Simulation summary

At the HSE06 level, the point defect Fe_{Ge} in germanium (at the measured lattice, charge -2, spin 2, about D2d symmetry, nucleus: Ge with 4 Ge at 2.45 Å, 7.99 Å from the atom with the most spin, mean of 8 alike) shows a ∫(ρ↑ − ρ↓) dV over the atom's Voronoi cell of 0.005 electrons, a N_s↑ − N_s↓ in the atom's PAW sphere of 0.001 electrons and a site-projected net spin of p character (PAW sphere) of 0.002 electrons. At the PBEsol ΔSCF on r²SCAN+rVV10 geometries level, an N atom (in C7H12HfNO; bonded to 2 C and Hf) of the adsorbed product of the step O-Hf(C5H5)(NMe2)2* + H2O → O-Hf(C5H5)(NMe2)(OH)* + HNMe2 (earlier: HfCp(NMe2)3 binds at O-H and loses NMe2 as HNMe2) on OH-terminated amorphous HfO₂ (6.7 OH nm⁻²) (areal coverage of 0.84 per square nanometer) (remark: not checked against measurements; one small patch, and a learned potential made the glass; the product may have lower forms) shows a core-level N 1s binding-energy shift relative to N bonded to 2 C and Hf in gaseous HfCp(NMe2)3, a mean over 3 such atoms of -0.90 eV. At the harmonic transition-state theory on r²SCAN+rVV10//rev-vdW-DF2 level, the reaction SiClF* → SiF* + Cl* on Co/Si-terminated CoSi2(110) (remark: the same calculation in rev-vdW-DF2 missed its lab check on barriers) shows a log10(k_1/s⁻¹), forward step, T = 200 °C of 9.3, a log10(k_1/s⁻¹), forward step, T = 300 °C of 9.9, a log10(k_1/s⁻¹), forward step, T = 400 °C of 10.3 and a log10(k_rev/s⁻¹) at 300 °C, per site at unit coverages of 4.9. At the r²SCAN+rVV10 level, TaCl5 adsorbed on hydroxylated wurtzite ZnO(10-10), with 3.0 terminal OH, 3.0 bridging OH and 3.0 H2O per nm² (coverage 0.75 per nm², intact) (remark: a bond of the surface opens) shows a slab deformation energy of 3.22 eV, an E(adsorbate in adsorbed geometry) − E(relaxed free adsorbate) of 1.75 eV, an E_int between the deformed adsorbate and surface of -7.55 eV, a non-local van der Waals contribution to the adsorption energy of -0.57 eV, a ΔZPE of adsorption of 0.01 eV and a highest-frequency harmonic mode of the adsorbate of 390 1/cm. At the DLPNO-CCSD(T)/CBS//B3LYP-D4 plus ωB97M-V/SMD solvation level, the aqueous reaction with reactants H₂O and Zr(OH)₃(OSiF₃) and products SiF₃(OH) and Zr(OH)₄ (un-ionized molecules at 1 M in pure water, without explicit solvation) (remark: checked against only a few measurements) shows a G(products) − G(reactants) at 25 °C of 27.8 kJ/mol. According to rev-vdW-DF2, Ti(N(CH3)2)2Cl2 adsorbed on Al-terminated Al3Ti(110) precovered with 8.6 Cl per nm² (surface cell area 1.4 nm²) (remark: this method missed its lab check on clean surfaces; the surface itself rearranges; may include a further rebuilding of the surface; the layer is metastable) has an E_ads (negative if bound) of -0.64 eV. At the LAK on r²SCAN geometries level, a Zn atom (bonded to 5 O at 1.96 to 2.35 Å) in amorphous In-Ga-Zn-O (In:Ga:Zn = 4:1:1) (quenched structure 5, no defects) (remark: such values missed their lab check; a learned potential made the glass) shows a ⁶⁷Zn quadrupolar coupling constant C_Q of 11.3 MHz. At the r²SCAN with semicore states level, a Zn atom (bonded to 4 O at 1.94 to 2.05 Å) in amorphous Ga-Zn oxide (Ga:Zn = 1:1) (defect-free, quenched sample 5) (remark: such values missed their lab check; a learned potential made the glass) shows a ⁶⁷Zn quadrupolar coupling constant C_Q of -7.8 MHz. At the PBEsol level, the band of the antisymmetric Si-N stretch of NH bonded to two Si (mixed with the bend of NH bonded to two Si; 9 modes per cell) on β-Si₃N₄(0001) covered with NH₂ (6.0 nm⁻²) and NH (6.0 nm⁻²) (cell area 1.5 nm²) (remark: not checked against measurements) shows an infrared intensity I_⊥ (per cell, field perpendicular to the surface plane) of 30 km/mol. According to harmonic transition-state theory on rev-vdW-DF2, the reaction cyclo[C(CH2CH3)CH2CH2CHCH]* → EtCpH* + H* on Al-terminated NiAl(100) (EtCpH: 1-ethylcyclopentadiene) (remark: this method missed its lab check on barriers; the barrier may be too low, as DFT didn't follow the whole path) has a log10(k_1/s⁻¹), forward step, T = 200 °C of 5.3, a log10(k_1/s⁻¹), forward step, T = 300 °C of 6.8, a log10(k_1/s⁻¹), forward step, T = 400 °C of 7.8 and a log10(k_rev/s⁻¹) at 300 °C, per site at unit coverages of 1.5. According to transition-state theory on r²SCAN+rVV10, the reaction Si-O + H2 → Si-H + H-O of one molecule with one Si-O bond in a-SiOₓ (x = 1.75, Si₄₀O₇₀ model) (one bond selected for low E_product, r = 1.63 Å, θ(Si–O–Si) = 139°, nearest neighbors of attacked Si: 4 O, of leaving O: 2 Si) (remark: not checked against measurements; the glass is a bond-switching model; no tunnelling or back reaction) has a log10 prefactor (s⁻¹, incl. ZPE term, 25 °C) of 9.8, a log₁₀ of the elementary-step rate constant in s⁻¹ once the molecule has reached the bond, at 400 °C of -8.1, a log10(r/s⁻¹) for the per-bond rate r at 400 °C and an equilibrium gas pressure of 1 bar of -11.0, a log10 prefactor (s⁻¹, incl. ZPE term, 400 °C) of 9.7, a log₁₀ of the elementary-step rate constant in s⁻¹ once the molecule has reached the bond, at 900 °C of -0.6 and a log10(r/s⁻¹) for the per-bond rate r at 900 °C and an equilibrium gas pressure of 1 bar of -3.5. According to r²SCAN+rVV10, antipolar orthorhombic (Pbca) HfO2 with Al on 12.5% of the cation sites and Mo on 6.25% of the cation sites (stress-free, one quasi-random Hf26Al4Mo2O64 cell) has an effective number of nearest neighbors of Al of 5.2, an average bond distance of Al to its bonded neighbors of 1.951 angstrom, an effective number of nearest neighbors of Hf of 6.8, an average bond distance of Hf to its bonded neighbors of 2.126 angstrom, an effective number of nearest neighbors of Mo of 5.6 and an average bond distance of Mo to its bonded neighbors of 1.926 angstrom. At the RPBE level, Hf at the Σ17 (530)[001] symmetric tilt grain boundary in bcc Mo (one solute atom per 0.87 nm²) (remark: the same calculation in r2SCAN missed its lab check) shows an E_seg,min (from a bulk Mo substitutional site, negative if bound) of -0.50 eV. At the r²SCAN level, an In atom (bonded to 5 O; to 4 O without the defect; 2.91 Å from the defect) at interstitial H (charge -1; as a hydroxyl; nearest metals Zn at 2.4 Å, Zn at 2.4 Å, In at 2.6 Å, Zn at 2.7 Å and In at 2.9 Å) in a-In-Zn-O (cation ratio In:Zn = 1:5) (remark: not checked against measurements; a learned potential made the glass; it may ionize in a larger cell; metals trap two of the electrons, and in HSE06 such forms are almost never as stable as charge +1; without the cell's charged background, about 0.2 eV higher per unit of positive charge; with the core hole its sign may differ) shows an initial-state indium 1s core-electron binding energy minus its mean value in the film without defects of 0.15 eV and an initial-state contribution to the In 1s binding energy shift, referenced to the same atom with no defect present of -0.18 eV. According to r²SCAN on HSE06 geometries, the Ca_{Zr}–Cl_{O} pair in m-zirconium oxide (charge -2, spin 1/2, on the O site with 3 Zr at a mean 2.09 Å, about C1 symmetry, nucleus: O with 4 Zr at 2.13 to 2.23 Å, 2.16 Å from the atom with the most spin) has a ¹⁷O nuclear quadrupole coupling e²Qq/h of -0.99 MHz and a ∫(ρ↑ − ρ↓) dV over the atom's Voronoi cell of 0.036 electrons. At the rev-vdW-DF2 level, the band of the antisymmetric deformation of CH3 bonded to N (12 modes per cell) at the reacting site after the step O-H* + Hf(NMe2)4 → O-Hf(NMe2)3* + HNMe2 on MgO(111) bearing 13.1 bridging OH per nm² (cell area 0.9 nm²) (remark: such values missed their lab check in r2SCAN+rVV10; the product may have lower forms) shows an intensity-weighted harmonic frequency ΣI_iω_i/ΣI_i of 1432 1/cm. At the r²SCAN ΔSCF level, an In atom (neighbours O at 2.05, 2.11, 2.14, 2.14, 2.25 and 2.48 Å; nearest metal Ga at 3.11 Å) in a-In-Ga-O (cation ratio In:Ga = 1:5) (quenched structure 6, no defects) (remark: not checked against measurements; a learned potential made the glass) shows a XPS chemical shift ΔE_b of the In 3d level relative to its mean in the defect-free film of 0.05 eV. At the ωB97M-V/C-PCM//B3LYP-D4 level, the breaking of the In-O bond in a cluster model of In₂O₃, InCl₂(H₂O)-OIn(OH)₂(H₂O), on reaction with F⁻ in the aqueous phase (pathway with the entering group first bound to the metal, at 1 M etchant with 3 more explicit waters) (remark: this method missed its lab check; the change with temperature is unreliable; the metal has fewer neighbors than in many solids, so may react far more easily than its film; the metal may hold too few waters; ωB97M-V's barriers on metals are below measured ones; forms with a further bridge, which can be much lower, were left out) shows a log₁₀(k_TST/s⁻¹) per bond (80 °C, [etchant] = 1 M) of 5.3. At the r²SCAN+rVV10 level, Pt5 cluster adsorbed on monolayer MoTe₂ (unreacted with the surface) (remark: this method missed its lab check) shows an E(heaped or upright) − E(flat-lying) of -0.78 eV. According to ωB97M-V/SMD//B3LYP-D4, aqueous hydrolysis of the silicon–nitrogen bond by H2O in silicon nitride modeled as the Si(NH₂)₂(OH)-NHSiH₃ cluster (neat H₂O, associative path, 6 added explicit H₂O) (remark: this method missed its lab check) has an electronic energy of the post-reaction complex with respect to the separated reactants of -118.4 kJ/mol. At the DD-PBE0 on HSE06 geometries level, the N_{O}–Cuᵢ pair in alpha-aluminium oxide (R3̄c) (charge +1, spin 1/2, about C1 symmetry, nucleus: O with 4 Al at 1.91 to 2.08 Å and 1 Cu at 1.96 Å, 1.96 Å from the atom with the most spin) shows an isotropic hyperfine interaction with the oxygen-17 nucleus of -32.0 MHz, a uniaxial hyperfine constant b of the oxygen-17 nucleus (A∥ = a + 2b) of -10.4 MHz, a ¹⁷O nuclear quadrupole coupling e²Qq/h of 2.19 MHz and a ∫(ρ↑ − ρ↓) dV over the atom's Voronoi cell of 0.051 electrons. At the r²SCAN level, an In atom (bonded to 5 O; 3.27 Å from the defect) at an O vacancy (charge +2; the missing O was bonded to 1 In, 2 Ga and 1 Zn; nearest metals In at 2.3 Å, Zn at 2.4 Å, Ga at 2.6 Å, Ga at 2.7 Å and Ga at 3.1 Å) in amorphous In-Ga-Zn-O (In:Ga:Zn = 3:2:1) (remark: not checked against measurements; a learned potential made the glass; without the cell's charged background, about 0.2 eV higher per unit of positive charge; with the core hole its sign may differ) shows an initial-state indium 1s core-electron binding energy minus its mean value in the film without defects of 0.25 eV and an initial-state contribution to the In 1s binding energy shift, referenced to the same atom with no defect present of -0.20 eV. According to B2GP-PLYP-D3(BJ)//ωB97X-D3(BJ), the gas-phase dissociative electron attachment e⁻ + Ge(OH)(iPr-amd) → Ge(OH) + iPr-amd⁻ (iPr-amd: N,N'-diisopropylacetamidinato) (remark: not checked against measurements) has an E_th (thermochemical, 0 K) of 1.94 eV. At the PBEsol + SOC + Landauer transport level, H solutes at the symmetric Σ3 (111)[11̄0] tilt boundary in bcc W (at interstitial sites, 1.44 atoms nm⁻² of solute) (remark: the same calculation in r2SCAN missed its lab check on pure metals' clean boundaries; may not be converged) shows a RA_doped − RA_clean of 0.020 fΩ m², a specific resistance (resistance × area) of 1.47 fΩ m², a mean electron reflection probability of 53.8 % and a conductance per area from the Landauer formula of 0.3660 ×10¹⁵ S/m².